Simulation summary

[DFT-r2SCAN] trigonal Al3Ir2 (space group P-3m1, trigonal), (0001) facet: surface energy = 1.78 J/m²
[DFT-r2SCAN] hexagonal Co3ZrB2 (space group P6/mmm, hexagonal), (11-20) facet: surface energy = 2.85 J/m²
[DFT-r2SCAN] tetragonal iridium dioxide (space group P42/mnm, tetragonal), (310) facet: surface energy = 2.27 J/m²
[r2SCAN+rVV10] monoclinic TcIn7Ag8Te8Se8 (space group C2, monoclinic), (24-1) facet: surface energy = 0.46 J/m²
[r2SCAN+rVV10] orthorhombic Re2YSiC (space group Cmcm, orthorhombic), (110) facet: surface energy = 2.49 J/m²
[DFT-r2SCAN] orthorhombic NiCoZr (space group Imma, orthorhombic), (211) facet: surface energy = 2.21 J/m²
[DFT-r2SCAN] monoclinic RuAgTe4 (space group P2/m, monoclinic), (101) facet: surface energy = 0.48 J/m²
[DFT-r2SCAN] tetragonal calcium metaantimonate (space group P42/mnm, tetragonal), (103) facet: surface energy = 1.10 J/m²
[r2SCAN+U] V2Mo2O11 (space group P21/m), (001) surface: surface energy = 0.29 J/m²
[r2SCAN+rVV10] tetragonal BiZrCa (space group I4/mmm, tetragonal), (001) facet: surface energy = 0.54 J/m²
[DFT-r2SCAN] Pt2Tl2O7 pyrochlore, (110) facet: surface energy = 1.64 J/m²
[DFT-r2SCAN] hexagonal RuScP (space group P-62m, hexagonal), (11-21) facet: surface energy = 1.72 J/m²
[DFT-r2SCAN] perrierite-type Ti5Sr4Si4O22 (space group C2/m, monoclinic), (111) facet: surface energy = 1.18 J/m²
[DFT-r2SCAN] hexagonal Pd4Ca2As3 (space group P-62m, hexagonal), (0001) facet: surface energy = 0.98 J/m²
[DFT-r2SCAN] rhombohedral Ni9Gd2La (space group R-3m, rhombohedral), (01-18) facet: surface energy = 1.65 J/m²
[DFT-r2SCAN] Pt4Cu3Si (space group I4/mmm), (112) surface: surface energy = 1.75 J/m²
[DFT-r2SCAN] AgCu2SbS4 (space group I-42m), (001) surface: surface energy = 0.34 J/m²
[DFT-r2SCAN] Ta2Mn3Ru (space group P63/mmc), (11-20) surface: surface energy = 2.66 J/m²
[DFT-r2SCAN] hexagonal Mn3Ti2Ge (space group P63/mmc, hexagonal), (20-21) facet: surface energy = 1.87 J/m²
[DFT-r2SCAN] tetragonal RhRu4FeTi2B2 (space group P4/mbm, tetragonal), (110) facet: surface energy = 2.61 J/m²
[DFT-r2SCAN] orthorhombic ZrMg2O4 (space group Imma, orthorhombic), (110) facet (remark: may be polar): surface energy = 1.90 J/m²
[r2SCAN+rVV10] Cs6OBr4 (space group R-3c), (11-20) surface: surface energy = 0.20 J/m²
[r2SCAN+rVV10] orthorhombic Zn4CdTe4S (space group Imm2, orthorhombic), (152) facet: surface energy = 0.46 J/m²
[DFT-r2SCAN] cubic Ni7Si16As (space group Fm-3m, cubic), (110) facet, no spin: surface energy = 0.89 J/m²
[DFT-r2SCAN] rhombohedral Ni9ScLu2 (space group R3m, rhombohedral), (0001) facet: surface energy = 2.08 J/m²
[DFT-r2SCAN] pyrite-type iron diselenide, (111) facet, no spin: surface energy = 1.20 J/m²
[DFT-r2SCAN] orthorhombic AuLa4Ge3 (space group Pmm2, orthorhombic), (111) facet: surface energy = 0.78 J/m²
[r2SCAN+rVV10] Zr5In3Si (space group P63/mcm), (0001) surface: surface energy = 1.91 J/m²
[DFT-r2SCAN] HfTi3N (space group C2/m), (001) surface: surface energy = 2.37 J/m²
[DFT-r2SCAN] tetragonal Al5CoMn (space group P4/mmm, tetragonal), (112) facet: surface energy = 1.38 J/m²
[DFT-r2SCAN] monoclinic HfTeO5 (space group Cc, monoclinic), (110) facet (remark: may be polar): surface energy = 1.26 J/m²
[DFT-r2SCAN] tetragonal Be2TeSe (space group I-42d, tetragonal), (102) facet: surface energy = 0.47 J/m²